hcp Ru Σ7 (0001) twist grain boundary containing N (one solute atom per 1.33 nm²) was studied in r2SCAN meta-GGA (remark: this method missed its lab check), where its lowest segregation energy, referenced to an interstitial site in bulk Ru (negative values favour segregation) equals -1.51 eV.